First-principles data

Task: estimate the DFT (r2SCAN) result for a Ga atom (bonded to 4 O; 3.97 Å from the defect) at interstitial H (charge -1; as H on metal; nearest metals Zn at 1.6 Å, Zn at 1.7 Å, Ga at 2.5 Å, Ga at 2.8 Å and In at 3.5 Å) in amorphous InGaZnO4 (remark: not checked against measurements; a learned potential made the glass; usually not the lowest form at this charge; includes a lasting rearrangement of the glass; without the cell's charged background, about 0.2 eV higher per unit of positive charge; with the core hole its sign may differ).
Answer: initial-state Ga 1s binding-energy shift (relative to its element's mean in the defect-free film) -0.06 eV and initial-state Ga 1s binding-energy shift (relative to the same atom without the defect) 0.07 eV

Task: estimate the DFT (r2SCAN) result for a Ga atom (bonded to 6 O; 3.99 Å from the defect) at an O vacancy (charge 0; the missing O was bonded to 3 Ga; nearest metals Ga at 1.2 Å, Ga at 1.9 Å, Ga at 2.5 Å, Ga at 3.3 Å and Ga at 3.4 Å) in a-Ga2O3 (remark: not checked against measurements; a learned potential made the glass; includes a lasting rearrangement of the glass; with the core hole its sign may differ).
Answer: initial-state Ga 1s binding-energy shift (relative to its element's mean in the defect-free film) -0.30 eV and initial-state Ga 1s binding-energy shift (relative to the same atom without the defect) 0.21 eV

Q: What does DFT (r2SCAN) give for a Ga atom (with a share of the trapped electrons; neighbours O at 1.92, 1.93 and 1.99 Å; nearest metal In at 2.96 Å; 1.58 Å from the defect) at an O vacancy (charge 0; the missing O was bonded to 2 In and 1 Ga; nearest metals Ga at 1.6 Å, In at 1.9 Å, In at 2.6 Å, In at 3.5 Å and In at 3.7 Å) in amorphous multicomponent oxide with In, Ga and Zn cations in a mole ratio of 3:1:1 (remark: not checked against measurements; a learned potential made the glass; it may ionize in a larger cell; with the core hole its sign may differ)?
A: The initial-state Ga 1s binding-energy shift (relative to its element's mean in the defect-free film) is 0.31 eV and the initial-state Ga 1s binding-energy shift (relative to the same atom without the defect) is -0.01 eV.